{"compound": "PtAu₂Ga₂Sn₂ intermetallic", "space_group": "No. 12", "method": "HSE", "calculated band gap E_g [eV]": 0.00}
{"compound": "Y8P3OSe4", "space_group": "R-3m", "method": "r²SCAN", "calculated band gap E_g [eV]": 0.00}
{"compound": "NaSbBr₄", "space_group": "No. 5", "method": "HSE", "calculated band gap E_g [eV]": 2.90}
{"compound": "Mg12In3Sn", "space_group": "P4/mmm", "method": "r²SCAN", "calculated band gap E_g [eV]": 0.00}
{"compound": "LiYbW₂O₈ (lithium ytterbium tungsten oxide)", "space_group": "No. 13", "method": "HSE", "calculated band gap E_g [eV]": 4.63}
{"compound": "Ba₂AuZn intermetallic", "space_group": "No. 38", "method": "r²SCAN", "calculated band gap E_g [eV]": 0.00}
{"compound": "Sr₃Au₂ intermetallic", "space_group": "No. 127", "method": "r²SCAN", "calculated band gap E_g [eV]": 0.00}
{"compound": "LaRhGa3", "space_group": "Cmcm", "method": "r²SCAN", "calculated band gap E_g [eV]": 0.00}
{"compound": "MgV₂Co₃Sb₃ (magnesium vanadium cobalt antimonide)", "space_group": "No. 9", "method": "HSE", "calculated band gap E_g [eV]": 1.34}
{"compound": "RhIrPt", "space_group": "P4/nmm", "method": "HSE", "calculated band gap E_g [eV]": 0.00}
{"compound": "ScKGeTe₃", "space_group": "No. 11", "method": "HSE", "calculated band gap E_g [eV]": 1.19}
{"compound": "ErBe3P3", "space_group": "R-3", "method": "HSE", "remark": "4f levels left out", "calculated band gap E_g [eV]": 0.90}